Simulation summary

[GLLB-SC] rhombohedral Al4C3 (R-3m), +1.6% biaxial strain parallel to (0001), zero out-of-plane strain (remark: doubtful): me* = 0.39 m_e
[DFT-PBEsol] monoclinic yttrium hafnium titanium oxide (Y2HfTiO7) (Cm), (100) plane strained biaxially by -0.5% (remark: doubtful: the k-points may have missed a band edge, or a crossing of bands): me* = 3.62 m_e